formula & space group & system & theory & remark & result \\
\hline
zinc-blende aluminum antimonide & - & Ta-on-Al substitution (Ta$_{Al}$), charge q = 0, 2S = 2 & r2SCAN meta-GGA & - & shortest Ta–Sb distance around Ta (×4) 2.74 Å; spring constant along the Ta–Sb axis for each of the 4 nearest Sb atoms 7.4 eV/Å² \\
o-hafnium oxide & Pca2$_1$ & Y–Sr defect pair (Y$_{Hf}$–Sr$_{Hf}$), charge 0, spin 1/2, about C1 symmetry, nucleus: Sr with 8 O at 2.33 to 2.86 Å, part of the defect, 2.47 Å from the atom with the most spin & HSE06 hybrid DFT & a lower, rearranged state exists; the electron may be partly the host's own & ⁸⁷Sr quadrupolar coupling constant C$_Q$ -87.4 MHz; η$_Q$ 0.73; Voronoi atomic spin population ρ 0.000 electrons; local s-channel spin population (PAW-sphere projection) -0.001 electrons; atomic p spin population ρ$_p$ (PAW sphere) 0.001 electrons; d-orbital spin population in the atom's PAW sphere -0.001 electrons \\
second transition state in the aqueous cleavage of the Si-O bond of Si(OH)3-OC(O)CH3 (a cluster model of deposited SiO2) by H3PO4 & - & 3 further explicit waters, etchant at 1 mol/L, associative path; at this point: Si-O breaks and 2 H transfers & B3LYP-D4/C-PCM & - & Si(central)–O(leaving) bond length 1.907 Å; absolute value of the imaginary frequency 698 1/cm \\
CH$_2$CCHCO on the Al/Ru-terminated (110) surface of RuAl & - & - & rev-vdW-DF2 & - & minimum bond length from adsorbed-species carbon to surface aluminum 2.23 Å; minimum bond length from adsorbed-species carbon to surface ruthenium 2.03 Å; minimum bond length from adsorbed-species hydrogen to surface ruthenium 1.83 Å; minimum bond length from adsorbed-species oxygen to surface aluminum 1.89 Å; longest intra-adsorbate C-H bond length 1.19 Å; longest carbon-carbon bond length in the adsorbate 1.43 Å \\